{"compound": "amorphous 2:1:3 indium-gallium-zinc oxide", "system": "O atom (bonded to 3 In and 1 Ga; 3.55 Å from the defect) at an O vacancy holding two H (charge +2; as one H on metal and a hydroxyl; the missing O was bonded to 1 In and 2 Zn; nearest metals Zn at 1.9 Å, In at 2.2 Å, Zn at 2.4 Å, In at 3.1 Å and Zn at 3.6 Å)", "method": "LAK on r²SCAN geometries", "remark": "such values missed their lab check; a learned potential made the glass", "¹⁷O quadrupolar coupling constant C_Q [MHz]": -3.17}
{"compound": "gaseous GeMe(NH2)", "system": "name: amido(methyl)germanium", "method": "r²SCAN-D4//ωB97X-D3(BJ)", "remark": "not checked against measurements", "first vertical ionization energy [eV]": 8.41, "IP_ad [eV]": 8.04}
{"compound": "InGaZnO4 with an amorphous structure", "system": "O atom (bonded to 1 In and 2 Ga; 3.01 Å from the defect) at an O vacancy holding two H (charge +2; as one H on metal and a hydroxyl; the missing O was bonded to 3 In and 1 Zn; nearest metals In at 1.8 Å, Zn at 2.0 Å, In at 2.4 Å, In at 2.6 Å and Ga at 3.5 Å)", "method": "r²SCAN", "remark": "such values missed their lab check; a learned potential made the glass; includes a lasting rearrangement of the glass", "¹⁷O quadrupolar coupling constant C_Q [MHz]": 5.51, "EFG tensor asymmetry": 0.44}
{"compound": "amorphous ternary oxide containing indium and zinc in a mole ratio of 1 to 5", "system": "O atom (bonded to 4 Zn at 1.92 to 2.02 Å) (the higher in coupling of 2 such), quenched structure 2, no defects", "method": "r²SCAN with semicore states", "remark": "such values missed their lab check; a learned potential made the glass", "¹⁷O quadrupolar coupling constant C_Q [MHz]": 1.69}
{"compound": "isolated neutral Cl–K atom pair", "system": "lowest-energy spin-unrestricted solution found", "method": "scalar-relativistic r²SCAN", "⟨S^2⟩ at 0.15 Å separation": 2.03, "⟨S^2⟩ at 0.2 Å separation": 6.00, "⟨S^2⟩ at 0.25 Å separation": 6.00, "⟨S^2⟩ at 0.3 Å separation": 2.00, "⟨S^2⟩ at 0.35 Å separation": 2.00, "⟨S^2⟩ at 0.4 Å separation": 2.00}
{"compound": "reaction HCl* → Cl* + H* on Al/Sc-terminated Al3Sc(111) precovered with 8.6 Cl per nm²", "system": "periodic surface cell of 1.16 square nanometres", "method": "rev-vdW-DF2", "remark": "not checked against measurements", "surface reaction energy ΔE, each adsorbate in its own cell [eV]": -1.38}
{"compound": "monoclinic HfO2", "space_group": "P21/c", "system": "Sn on Hf's site next to interstitial F, charge -1", "method": "r²SCAN", "Bader partial charge q on one oxygen atom lying 3.1 Å from the defect center [e]": -1.30, "Bader partial charge q on one oxygen atom lying 3.3 Å from the defect center [e]": -1.28, "Bader partial charge q on one oxygen atom lying 3.4 Å from the defect center [e]": -1.36, "q_Bader(O) averaged over 2 atoms 3.6 Å from the defect center [e]": -1.31, "Bader partial charge q on one hafnium atom lying 3.9 Å from the defect center [e]": 2.67, "q_Bader(O) averaged over 2 atoms 4.0 Å from the defect center [e]": -1.29}
{"compound": "one V atom on free-standing monolayer h-BN with a divacancy", "method": "rev-vdW-DF2 on r²SCAN+rVV10 geometries", "remark": "the same calculation in r2SCAN+rVV10 missed its lab check", "E_sheet + E_free atom − E_sheet+atom at the most stable site [eV]": 8.22, "energy at the penetration transition state, referenced to the free atom [eV]": -7.63, "energy of the lowest-energy site referenced to the adatom on the pristine sheet [eV]": -7.45, "ΔE_TS for passing through the sheet (ref. adatom on pristine sheet) [eV]": -6.86}